BeCl₂ (beryllium dichloride) (space group P-3m1, #164), sheet, 1 layer by HSE06@PBE => ionisation energy 8.49 eV
wurtzite indium monoantimonide(11-20) surface, 4.7 Å film by HSEsol => ionisation energy 5.47 eV; vs measured: InSb (F-43m): ionisation energy = 4.8 eV (photoemission threshold)
ordered Ge₀.₅Si₀.₅O₂(001) surface (space group P2₁/c, #14), 9.4 Å film by PBE+D3(BJ) => ionisation energy 7.13 eV
hexagonal yttrium(III) oxide(11-20) surface (space group P-3m1, #164), 7.3 Å film by DFT (PBEsol) => ionisation energy 4.39 eV